DFT results

RPBE gives PbRuO3 (space group Pm-3m, No. 221) (under an applied pressure of 7.5 GPa) a total DOS at the Fermi energy of 0.516 states/eV per atom, a spin polarization near the Fermi level of -9.13 % and a maximum local spin moment of 1.044 Bohr magnetons.
DFT-r2SCAN gives Nb2SC (space group Imm2, No. 44) a total DOS at the Fermi energy of 0.148 states/eV per atom.
DFT-PBE predicts that VCr2 (space group P-3m1, No. 164) has a total DOS at the Fermi energy of 1.071 states/eV per atom and an average band velocity magnitude at E_F of 3.621 10⁵ m/s.
RPBE gives PtNiSi2 (space group Pmc2_1, No. 26) ((001) biaxial strain, ε = -0.75%) a total DOS at the Fermi energy of 0.234 states/eV per atom.